Calculated properties

Q: What does AM05 give for ordered WGe$_{0.6}$Si$_{1.4}$ (space group Fmm2) (uniaxial strain ∥ [100]: -1%)?
A: The density of states within about 0.4 eV of the Fermi level is 0.177 states/eV per atom.

Q: What does LAK give for TaV$_{5}$N$_{6}$ (space group P$\bar{6}$m2) (fixed TaW$_{5}$N$_{6}$ cell)?
A: The density of states within about 0.4 eV of the Fermi level is 0.153 states/eV per atom.

Task: estimate the RPBE result for Pt$_{5}$AgCu$_{3}$Al$_{3}$ (space group P2/m) (biaxially strained by -3% in the (100) plane).
Answer: density of states within about 0.4 eV of the Fermi level 0.220 states/eV per atom

Q: What does vdW-DF give for NbWMo2S8 (space group Imm2) (+0.5% biaxial strain in the (010) plane)?
A: The density of states within about 0.4 eV of the Fermi level is 0.240 states/eV per atom, the energy relative to the unstrained cell is 0.729 meV/atom and the mean in-plane stress, positive in tension is 1.138 GPa.

Q: What does r2SCAN give for ordered Co$_{2}$Si$_{0.25}$Ge$_{0.75}$ (space group P$\bar{6}$m2)?
A: The density of states within about 0.4 eV of the Fermi level is 0.991 states/eV per atom.

Q: What does PBEsol give for CuS (space group P6$_{3}$/mmc) (fixed CuSe cell)?
A: The density of states within about 0.4 eV of the Fermi level is 0.394 states/eV per atom.

Q: What does PBE give for RuMo$_{3}$Si$_{8}$ (space group Cmmm) (uniaxial strain ∥ [010]: +2%)?
A: The density of states within about 0.4 eV of the Fermi level is 0.367 states/eV per atom.

Q: What does PBEsol give for MoCrO$_{4}$ (space group Cmmm) (remark: doubtful: this method may have relaxed the cell to another structure than the given one)?
A: The density of states within about 0.4 eV of the Fermi level is 0.234 states/eV per atom and the largest spin moment on one atom is 2.493 μB.

Task: estimate the AM05 result for TiHf$_{2}$NbO$_{8}$ (space group Pmmm) (remark: doubtful).
Answer: density of states within about 0.4 eV of the Fermi level 0.309 states/eV per atom

Task: estimate the LDA result for Mo3ReS4Se4 (space group P3m1) (-1% biaxial strain in the (0001) plane).
Answer: density of states within about 0.4 eV of the Fermi level 0.245 states/eV per atom

Task: estimate the PBE result for AlW$_{3}$ (space group R$\bar{3}$m).
Answer: density of states within about 0.4 eV of the Fermi level 0.546 states/eV per atom

Task: estimate the r²SCAN+rVV10 result for TaWMo$_{2}$S$_{8}$ (space group Imm2) (biaxially strained by +3.6% in the (010) plane).
Answer: density of states within about 0.4 eV of the Fermi level 0.193 states/eV per atom

Q: What does rSCAN give for W3ReS2Se6 (space group P3m1)?
A: The density of states within about 0.4 eV of the Fermi level is 0.233 states/eV per atom.

Q: What does PBEsol give for Mo$_{7}$RuN$_{8}$ (space group P$\bar{3}$m1) ((0001)-plane biaxial strain: -1.5%, cell clamped out of plane)?
A: The density of states within about 0.4 eV of the Fermi level is 0.457 states/eV per atom, the energy relative to the unstrained cell is 12.89 meV/atom and the mean in-plane stress, positive in tension is -13.85 GPa.

Task: estimate the PBE+D3(BJ) result for GaAl11 (space group Amm2) (+2.25% shear strain between [010] and [001]).
Answer: density of states within about 0.4 eV of the Fermi level 0.380 states/eV per atom

Task: estimate the r²SCAN+rVV10 result for Hf$_{2}$TaC$_{3}$ (space group C2/m).
Answer: density of states within about 0.4 eV of the Fermi level 0.211 states/eV per atom

Q: What does PBE+D3(BJ) give for ReSe8W3 (space group P-6m2) (pressure: 3 GPa) (remark: doubtful: the average over energy may be far from the value at the Fermi level itself, and can even change the other way)?
A: The density of states within about 0.4 eV of the Fermi level is 0.243 states/eV per atom.

Task: estimate the PBEsol result for MnCoP (space group Pnma) (biaxially strained by -1.5% in the (100) plane).
Answer: density of states within about 0.4 eV of the Fermi level 0.518 states/eV per atom, spin polarisation near the Fermi level -10.88 %, largest spin moment on one atom 2.462 μB, energy relative to the unstrained cell 6.674 meV/atom and mean in-plane stress, positive in tension -6.752 GPa

Q: What does PBEsol give for HfSi (space group Pnma) (fixed TiSi cell)?
A: The density of states within about 0.4 eV of the Fermi level is 0.225 states/eV per atom.

Q: What does PBE give for Ti$_{3}$V$_{3}$Al$_{2}$C$_{4}$ (space group P3m1) (fixed Ti$_{3}$Ta$_{3}$Al$_{2}$C$_{4}$ cell)?
A: The density of states within about 0.4 eV of the Fermi level is 0.533 states/eV per atom.

Q: What does rev-vdW-DF2 give for Sn3PbGe4Si4 (space group Cm) (+1% uniaxial strain along [010])?
A: The density of states within about 0.4 eV of the Fermi level is 0.066 states/eV per atom.

Task: estimate the PBEsol result for V6CN5 (space group P2/m) (-1% biaxial strain in the (001) plane).
Answer: density of states within about 0.4 eV of the Fermi level 0.741 states/eV per atom, energy relative to the unstrained cell 3.251 meV/atom and mean in-plane stress, positive in tension -6.123 GPa

Q: What does PBE give for TiTaWVC$_{2}$ (space group Pm) (uniaxially strained by +2.25% along [100], zero transverse strain)?
A: The density of states within about 0.4 eV of the Fermi level is 0.500 states/eV per atom, the energy relative to the unstrained cell is 8.237 meV/atom and the uniaxial stress, positive in tension is 9.531 GPa.

Task: estimate the rSCAN result for Zr$_{6}$NbN$_{7}$ (space group R$\bar{3}$m) (biaxially strained by -1.5% in the (0001) plane).
Answer: density of states within about 0.4 eV of the Fermi level 0.316 states/eV per atom

Q: What does PBEsol give for Ru2Co2NiSi10 (space group R3m)?
A: The density of states within about 0.4 eV of the Fermi level is 0.342 states/eV per atom.

Q: What does PBE give for PtCoNi$_{2}$Si$_{8}$ (space group R3m) (6 GPa)?
A: The density of states within about 0.4 eV of the Fermi level is 0.218 states/eV per atom.

Q: What does vdW-DF-C09 give for NiO (space group P4/mmm) (fixed SnO cell)?
A: The density of states within about 0.4 eV of the Fermi level is 0.948 states/eV per atom, the spin polarisation near the Fermi level is -52.27 % and the largest spin moment on one atom is 0.963 μB.
In the lab, unstrained NiO (NaCl type) shows an ordered moment of 1.8 μB (for Ni, low temperature, neutron diffraction).

Q: What does GFN1-xTB (tight binding) give for TaWMo2Se8 (space group Pmm2) (+1.2% biaxial strain in the (010) plane)?
A: The density of states within about 0.4 eV of the Fermi level is 0.309 states/eV per atom, the energy relative to the unstrained cell is 2.944 meV/atom and the mean in-plane stress, positive in tension is 2.030 GPa.

Q: What does PBEsol give for WS$_{2}$ (space group Fd$\bar{3}$m)?
A: The density of states within about 0.4 eV of the Fermi level is 0.461 states/eV per atom.

Q: What does r2SCAN give for Ti$_{2}$AlN$_{3}$ (space group C2/m)?
A: The density of states within about 0.4 eV of the Fermi level is 0.250 states/eV per atom.

Task: estimate the PBEsol result for Ta2NbCo9 (space group P4/mmm).
Answer: density of states within about 0.4 eV of the Fermi level 1.047 states/eV per atom

Task: estimate the LAK result for ordered TiSi$_{0.625}$Ge$_{0.375}$ (space group Pm) (uniaxial strain ∥ [010]: +2%).
Answer: density of states within about 0.4 eV of the Fermi level 0.611 states/eV per atom